Calculated properties

formation of surface-bound ethylcyclopentadienyl and SiH3 from adsorbed cyclo[C(CH2CH3)(SiH3)CHCHCHCH] on the mixed Co–Si termination of CoSi2(110) | RPBE//rev-vdW-DF2 (remark: not checked against measurements) | surface reaction energy ΔE, each adsorbate in its own cell: -0.59 eV
amorphous phase of Ta3N5, reaction Ta-N + HCl → Ta-Cl + H-N of one molecule with one Ta-N bond, single site chosen for a low-energy product: bond length 1.94 Å, Ta under attack bound to 5 N, departing N bound to 3 Ta with angles of 100° and 102° to that bond | r2SCAN on r2SCAN+rVV10 geometries (remark: the same calculation in r2SCAN+rVV10 missed its lab check on reaction energies; a learned potential made the glass; other bonds change too; the search is unsure in glasses with a metal; the molecule falls apart with no barrier; the attacked bond doesn't fully break) | energy change on reaction, starting from the free gas and the gas-free glass (negative when favoured): -0.69 eV
clean Ge(001)-(2×1) apart from the reaction site, reaction SnH3* → SnH2* + H* (decomposition of an adsorbed fragment; the group's H moves to a surface Ge atom that is bonded to its site, and its Sn atom bonds to a surface Ge atom that is bonded to its site) at neighbouring atoms of two dimers in one row (Ge-SnH3 and Ge-H), 2.56 nm² simulation cell | r2SCAN+rVV10 (remark: not checked against measurements; a state with two lone dangling bonds may have a lower, spin-polarized form) | reaction energy: -0.22 eV
reaction Al(CH3CH(CH2)CH3)2(dmap)* → Al(CH3CH(CH2)CH3)2* + dmap* on Al/Cu-terminated θ-CuAl2(101), dmap: 1-dimethylamino-2-propoxide | optB88-vdW//rev-vdW-DF2 (remark: this method puts whole depositions too far uphill) | surface reaction energy ΔE, each adsorbate in its own cell: 0.10 eV
SiH2Cl2* → SiHCl2* + H* on Co/Si-terminated CoSi(100) with 2.6 acac per nm², 1.56 nm² cell, acac: acetylacetonate | r2SCAN+rVV10//rev-vdW-DF2 (remark: not checked against measurements; it may split as it lands; the slab's lower magnetic state isn't used) | surface reaction energy ΔE, each adsorbate in its own cell: -0.84 eV
HCOOH(a) → CHOH(a) + O(a) on the Ru(0001) surface with a preadsorbed chlorine density of 5.9 atoms/nm², periodic surface cell of 1.02 square nanometres | rev-vdW-DF2 (remark: not checked against measurements; an adsorbed state may be short-lived) | surface reaction energy ΔE, each adsorbate in its own cell: 0.16 eV
bare m-ZrO2(-111), reaction TiCl3* → TiCl2* + Cl* (further dissociation; following TiCl4 → TiCl3* + Cl*; the grafted Ti is bonded to two O of the surface), 1.33 nm² simulation cell | RPBE//r2SCAN+rVV10 (remark: not checked against measurements) | reaction energy: -0.05 eV
reaction HI* → H* + I* on Rh(111) precovered with 1.9 (Cp) per nm², periodic surface cell of 1.57 square nanometres | rev-vdW-DF2 (remark: not checked against measurements) | surface reaction energy ΔE, each adsorbate in its own cell: -2.07 eV
MoOBr3(ads) → MoBr3(ads) + O(ads) on hexagonal MoSi2(10-11) (Si termination) | rev-vdW-DF2 (remark: this method puts whole depositions too far uphill; the surface itself rearranges) | surface reaction energy ΔE, each adsorbate in its own cell: -0.09 eV
a-BN with sp² hybridization, reaction B-N + HBr → B-Br + H-N of one molecule with one B-N bond, at a typical 1.46 Å bond making B–N–B angles of 121° and 129°, target B bonded to 3 N, leaving N to 3 B | r2SCAN+rVV10 (remark: this method missed its lab check on reaction energies; the glass is a bond-switching model; the molecule splits at another bond first; the attacked bond doesn't fully break) | energy change on reaction, starting from the free gas and the gas-free glass (negative when favoured): 0.26 eV
the reaction C2H6* → 2 CH3* on Ir(100) | r2SCAN+rVV10//rev-vdW-DF2 (remark: not checked against measurements) | surface reaction energy ΔE, each adsorbate in its own cell: -0.47 eV
reaction RuCp2* → Ru(Cp)* + (Cp)* on Al/Ru-terminated RuAl(110) | optB88-vdW//rev-vdW-DF2 (remark: this method puts whole depositions too far uphill) | surface reaction energy ΔE, each adsorbate in its own cell: -1.86 eV
(2×1) Si0.5Ge0.5(100) with one hydrogen atom chemisorbed on each atom of the surface dimers, etch step (*Ge)(*GeH)(*Si)SiH → the surface without it + SiH2(g) (SiH2 leaving, with its neighbour's H), at the Si that starts bonded to H at 1.49, Si at 2.36, Ge at 2.40 and Ge at 2.45 Å, whose 2.40 Å bond breaks, whose 2.36 Å bond breaks, whose 2.45 Å bond breaks, 1.22 nm² cell | RPBE//r2SCAN+rVV10 (remark: r2SCAN+rVV10 missed its lab check on desorption; for the first to leave a perfect terrace; one random arrangement of the alloy; other bonds change too) | rxn energy (to sep. products): 4.43 eV
HCOOH(a) → HCOO(a) + H(a) on the Mo(321) surface with a preadsorbed chlorine density of 7.2 atoms/nm², periodic surface cell of 1.11 square nanometres | rev-vdW-DF2 (remark: not checked against measurements; the layer rearranges into a higher form than its reference, and a lower one may exist) | surface reaction energy ΔE, each adsorbate in its own cell: -0.82 eV
fluorinated (0001)-oriented alpha-phase Al2O3, fluorine areal density 10.2×10¹⁴ cm⁻², ligand transfer F* + BCl3 → Cl* + BFCl2, which hands Cl to a top Al atom (originally bonded to 2 O and 2 F; already with 2 Cl in place of as many F), in-plane supercell area: 1.37 nm2 | r2SCAN+rVV10 (remark: not checked against measurements; the ligand ends on another atom; the starting surface has a lower form) | reaction energy from the separated reactants to the separated products: -0.41 eV
the reaction Hf(MeCp)* + H* → Hf* + MeCpH* on Si-terminated HfSi(210) (axes b < c < a), MeCpH: 1-methylcyclopentadiene | RPBE//rev-vdW-DF2 (remark: this method puts whole depositions too far uphill) | surface reaction energy ΔE, each adsorbate in its own cell: 2.41 eV
reaction Si3H8* → SiH3SiHSiH3* + H* on Si-terminated IrSi(011) (axes b < a < c) precovered with 2.5 CH2CHCH2 per nm², periodic surface cell of 1.57 square nanometres | r2SCAN+rVV10//rev-vdW-DF2 (remark: not checked against measurements; it may split as it lands; the layer rearranges into a higher form than its reference, and a lower one may exist; an adsorbate has partly split) | surface reaction energy ΔE, each adsorbate in its own cell: -1.70 eV
dissociation of adsorbed SiH4 into adsorbed SiH3 and adsorbed H on Ni-terminated δ-Ni2Si(100), axes ordered b < a < c, at a CO precoverage of 5.7 nm⁻², periodic surface cell of 1.05 square nanometres | optB88-vdW//rev-vdW-DF2 (remark: not checked against measurements; the layer rearranges into a higher form than its reference, and a lower one may exist; it may split as it lands) | surface reaction energy ΔE, each adsorbate in its own cell: 0.06 eV
LiF(100) facet, ligand transfer F* + B(NMe2)3 → NMe2* + BF(NMe2)2, which hands NMe2 to a top Li atom (originally bonded to 5 F), in-plane supercell area: 1.18 nm2 | RPBE//r2SCAN+rVV10 (remark: not checked against measurements; a surface atom is also pulled from its site; the product has a lower form) | reaction energy from the separated reactants to the separated products: 2.75 eV | E_des of the gaseous product: -0.31 eV
amorphous phase of Al3O3N, reaction Al-N + NH3 → Al-NH2 + H-N of one molecule with one Al-N bond, lowest of all such bonds tested | rev-vdW-DF2 on r2SCAN+rVV10 geometries (remark: the same calculation in r2SCAN+rVV10 missed its lab check on reaction energies; a learned potential made the glass; the search is unsure in glasses with a metal; the attacked bond doesn't fully break) | energy change on reaction, starting from the free gas and the gas-free glass (negative when favoured): -0.90 eV
α-cristobalite SiO2(101) with 4.9 Q3 silanols (single Si-OH) per nm², reaction O-Sb(OEt)2* → O-Sb(OH)(OEt)* + CH2=CH2 (alkene elimination; following O-H* + Sb(OEt)3 → O-Sb(OEt)2* + EtOH; the grafted Sb is bonded to one O of the surface), 1.63 nm² simulation cell | RPBE//r2SCAN+rVV10 (remark: not checked against measurements) | net reaction energy to the desorbed, separated products: 0.54 eV | best-site reaction energy, products separated: 0.23 eV | ΔE_rxn (adsorbed products, before desorption): 0.53 eV | product desorption energy: 0.01 eV
H/GaN(0001), with the reaction site excluded from the H coverage, reaction SiH3* + H* → SiH4(g) (recombinative desorption) at two neighbouring top atoms (Ga-SiH3 and Ga-H), 0.75 ML H coverage, 1.05 nm² surface cell | rev-vdW-DF2//r2SCAN+rVV10 (remark: not checked against measurements; the surface rearranged as it relaxed) | net reaction energy to the desorbed, separated products: 2.40 eV | ΔE_rxn (adsorbed products, before desorption): 2.03 eV | product desorption energy: 0.36 eV
reaction cyclo[C(CH3)CH2CH2CHCH]* → MeCpH* + H* on Si-terminated ZrSi2(021) (axes c < a < b), MeCpH: 1-methylcyclopentadiene | optB88-vdW//rev-vdW-DF2 (remark: not checked against measurements) | surface reaction energy ΔE, each adsorbate in its own cell: -0.05 eV
reaction Hf(NH3)Cp2Cl2* → HfCp2Cl2* + NH3* on Hf/N-terminated HfN(100) | r2SCAN+rVV10//rev-vdW-DF2 (remark: this method puts whole depositions too far uphill) | surface reaction energy ΔE, each adsorbate in its own cell: -0.90 eV